| Formula | Symmetry | Method | Result | expt. |
|---|---|---|---|---|
| Pb6Mg2Ge11O30 | R-3 | r²SCAN+rVV10 | ρ 6.35 g/cm³; energy relative to competing phases 44 meV/atom; energy of cohesion 4.94 eV per atom | - |
| Li2BaSnS4 | I-42m | DFT (PBE) | ρ 3.40 g/cm³; energy relative to competing phases -35 meV/atom; energy of cohesion 3.83 eV per atom | density = 3.52 g/cm³ (tetragonal, calculated from X-ray cell) |
| NaRhZn2P | P4/nmm | r²SCAN+rVV10 | ρ 5.88 g/cm³; energy relative to competing phases 147 meV/atom; energy of cohesion 3.15 eV per atom; Fermi-level density of states 0.26 per eV per atom | - |
| Cs2LiPdCl6 | P4/mmm | r²SCAN+rVV10 | ρ 3.81 g/cm³; energy relative to competing phases 16 meV/atom; energy of cohesion 3.25 eV per atom | - |
| ordered PbZr0.5Ti0.5O3 | R3 | r²SCAN+rVV10 | ρ 8.11 g/cm³; energy relative to competing phases 24 meV/atom; energy of cohesion 6.09 eV per atom | - |
| KV(SO4)2 | C2/m | r2SCAN meta-GGA | ρ 2.83 g/cm³; energy relative to competing phases -47 meV/atom; energy of cohesion 4.76 eV per atom | - |
| K2NiF6 | Fm-3m | r²SCAN+U | ρ 3.21 g/cm³; energy relative to competing phases -104 meV/atom | - |
| V5F17 | C2/m | r²SCAN+U | ρ 2.43 g/cm³; energy relative to competing phases 24 meV/atom | - |
| BaCaAlNbO6 | F-43m | r2SCAN meta-GGA | ρ 5.44 g/cm³; energy of cohesion 6.33 eV per atom | - |
| Ag2RuO2(AsO4) | P-1 | r2SCAN meta-GGA | ρ 6.10 g/cm³; energy relative to competing phases 46 meV/atom; energy of cohesion 4.06 eV per atom | - |
| CaI2 | P-3m1 | vdW-DF-cx | ρ 4.10 g/cm³; energy relative to competing phases -637 meV/atom | density = 3956 kg/m³, or 3.956 g/cm³ (298 K) |
| ThRu2B2 | Fddd | r2SCAN meta-GGA | ρ 10.19 g/cm³; energy relative to competing phases -51 meV/atom; energy of cohesion 6.82 eV per atom; Fermi-level density of states 0.28 per eV per atom | - |
| Sc3Mn2Si3 | Cmcm | r2SCAN meta-GGA | ρ 4.04 g/cm³; energy relative to competing phases 2 meV/atom; energy of cohesion 4.79 eV per atom; Fermi-level density of states 0.61 per eV per atom | - |
| SrAu2O4 | I4_1/a | DFT (PBE) | ρ 8.91 g/cm³; energy relative to competing phases -207 meV/atom; energy of cohesion 3.99 eV per atom | - |
| Sr2TaVO6 | C2 | r²SCAN+U | ρ 6.66 g/cm³; energy relative to competing phases 17 meV/atom | - |
| Sr2AgO2Br | R-3m | r²SCAN+rVV10 | ρ 4.79 g/cm³; energy of cohesion 4.57 eV per atom | - |
| NbSe2 | P6_3/mmc | vdW-DF-cx | ρ 6.62 g/cm³; energy relative to competing phases -29 meV/atom; Fermi-level density of states 0.91 per eV per atom | density = 6.3 g/cm³ |
| MnFe2Se4 | I-42m | r²SCAN+rVV10 | ρ 4.87 g/cm³; energy of cohesion 3.91 eV per atom | - |
| Fe2F5 | C2 | r²SCAN+U | ρ 3.78 g/cm³; energy relative to competing phases 86 meV/atom | - |
| B2 AuCd | - | r2SCAN meta-GGA | ρ 13.65 g/cm³; energy relative to competing phases 5 meV/atom; energy of cohesion 2.46 eV per atom; Fermi-level density of states 0.24 per eV per atom | AuCd (trigonal, P31m): density = 14.02 g/cm³ (298 K, X-ray density, X-ray diffraction) |
| Tl4MnS3 | P3m1 | r2SCAN meta-GGA | ρ 6.79 g/cm³; energy relative to competing phases 30 meV/atom; energy of cohesion 3.13 eV per atom | - |
| Fe2MoO4 | Imma | r²SCAN+U | ρ 5.53 g/cm³; energy relative to competing phases 52 meV/atom | - |
| TiNiGa | P-62m | DFT (PBE) | ρ 6.98 g/cm³; energy relative to competing phases -35 meV/atom; energy of cohesion 4.77 eV per atom; Fermi-level density of states 0.75 per eV per atom | - |
| BaMg2In2N4 | C2/m | r2SCAN meta-GGA | ρ 5.70 g/cm³; energy of cohesion 3.85 eV per atom | - |